* SrTaNO2 [Pm, #6], neutral Ta vacancy defect (next to 3 N and 3 O), supercell size: 30 atoms, reference: pure elements: rSCAN (remark: doubtful: it includes the strain energy of another functional's geometry) ΔEf 8.4 eV
* LiCdInSe3 [P1, #1]: HSE06 volume per atom 27 Å3/atom
* SrLaGa2 [P21/m], (010) surface, 10.8 Å film: PBEsol γ_surf 0.9 J m⁻²
* Ti6ZnBi [Pm-3, #200], Ge atom occupying a Bi lattice site, sublattice concentration 1/4: PBEsol D(E) averaged from about 0.4 eV below to about 0.4 eV above EF 1.330 states/eV per atom
* NiAu2 [I4/mmm, #139], Pt atom occupying an Au lattice site, sublattice concentration 1/18: PBEsol (remark: doubtful) DOS spin polarization near EF -7.03 %, total spin moment per cell 0.616 μB
* Zn2ZrTi2SnO10 [Cm, #8]: OFR2 calculated bandgap 2.8 eV
* ordered CdS0.6Te0.4 [Imm2, #44], (100) face, d_slab = 4.3 Å: HSE06 calculated minimum direct band gap 2.967 eV
* uranium oxide selenide (UOSe) [P4/nmm, #129]: rMS-RPBEl largest local magnetic moment (spin contribution) 2.041 μB; vs experiment: ordered moment 2.2 μB (for U, 4.2 K)